| compound | case | theory | remark | result |
|---|---|---|---|---|
| RuO₄ on RuAl(100) with Al termination and an Ru precoverage of 22.3 per nm² | A = 1.07 nm² | rev-vdW-DF2 | the program warned about an electronic state; it may split as it lands; the layer is metastable | shortest Ru_ads–Ru_surf distance 2.77 Å; shortest adsorbate-to-substrate O–Ru bond distance 1.81 Å; intra-adsorbate Ru–O bond length 1.96 Å |
| Ru(cyclo[C(CH2CH3)CCHCHCH])(dmpd) adsorbed on Ru(10-15) | dmpd: 2,4-dimethylpentadienyl | rev-vdW-DF2 | - | shortest Ru_ads–Ru_surf distance 2.57 Å; shortest adsorbate-to-substrate C–Ru bond distance 2.14 Å; shortest adsorbate-to-substrate H–Ru bond distance 2.00 Å; longest C-C bond length in the adsorbate 1.53 Å; maximum Ru–C bond distance in the adsorbate 2.24 Å; intra-adsorbate C–H bond length 1.14 Å |